Simulation summary

At the LDA level, hexagonal hafnium diboride shows a lowest zone-center optical phonon frequency (negative if imaginary) of 458.1 cm-1.
According to MACE-MPA-0 (machine-learned potential), orthorhombic IrPtSi2 [Pmn21, No. 31] has a lowest zone-center optical phonon frequency (negative if imaginary) of 52.84 cm-1.
At the PET-MAD-S 1.6 (machine-learned potential) level, wurtzite GaAs [P63mc] (-0.75% uniaxial strain along [11-20]) shows a lowest zone-center optical phonon frequency (negative if imaginary) of 64.14 cm-1.
According to PBEsol, orthorhombic ordered Ge0.5Si0.5O2 [Cmmm, No. 65] (uniaxial [100] strain of -0.75%) has a lowest zone-center optical phonon frequency (negative if imaginary) of 179.1 cm-1 and a mean high-frequency relative permittivity of 3.879.
At the SevenNet-0 (machine-learned potential) level, CePbCuO4 [I4mm] shows a lowest zone-center optical phonon frequency (negative if imaginary) of 60.54 cm-1.
At the PET-OMat-S (machine-learned potential) level, hexagonal tungsten dinitride [P63/mmc, No. 194] shows a lowest zone-center optical phonon frequency (negative if imaginary) of 124.5 cm-1.
According to PBEsol, trigonal Ga2AlAs3 [P3m1, No. 156] has a lowest zone-center optical phonon frequency (negative if imaginary) of 56.56 cm-1.
At the PBE level, orthorhombic ordered In0.25Ga0.75N [Amm2, No. 38] shows a lowest zone-center optical phonon frequency (negative if imaginary) of 102.1 cm-1.